According to PBEsol, the (100) surface plane of GaCoZr<sub>2</sub> (space group P2<sub>1</sub>/m) (10.2 Å film) has a surface energy γ of 1.5 J m-2.
According to PET-MAD-S 1.6 (machine-learned potential), the (010) surface plane of NbHf<sub>3</sub>CN<sub>2</sub> (space group Imm2) (6.8 Å film) has a surface energy γ of 1.8 J m-2.
According to PBEsol, the (100) surface of SnS (space group I4/m) (16.6 Å film) has a surface energy γ of 0.1 J m-2.
At the r2SCAN level, the (100) surface of CsKPdH4 (space group I-4m2) (9.1 Å film) shows a surface energy γ of 0.2 J m-2.
According to HSE06, the (100) surface plane of Al<sub>2</sub>GaInO<sub>6</sub> (space group C2/c) (8.0 Å film) has a surface energy γ of 0.3 J m-2.
According to AM05, the (001) surface plane of cubic ruthenium diselenide (6.0 Å film) (remark: doubtful: it includes the strain energy of another functional's geometry) has a surface energy γ of 1.1 J m-2.
According to r2SCAN, the (110) surface plane of InAgAu (space group I4mm) (4.5 Å film) (remark: doubtful: it includes the strain energy of another functional's geometry) has a surface energy γ of 0.6 J m-2.
According to PET-OMat-S (machine-learned potential), the (100) surface plane of Fe<sub>3</sub>N<sub>2</sub> (space group Pnma) (11.4 Å film) has a surface energy γ of 0.8 J m-2.
According to HSE06, the (11-20) surface of ZnGa4As4S (space group R3m) (6.0 Å film) has a surface energy γ of 0.7 J m-2.
At the r2SCAN level, the (110) surface plane of RhFe<sub>2</sub>Zr<sub>3</sub> (space group P4/mmm) (9.0 Å film) shows a surface energy γ of 1.8 J m-2.
According to PBEsol, the (010) surface of ScAuSnS2Se (space group Cmcm) (21.0 Å film) has a surface energy γ of 0.3 J m-2.
According to PBEsol, the (110) surface plane of TbPo (space group Fm-3m) (9.0 Å film) has a surface energy γ of 0.7 J m-2.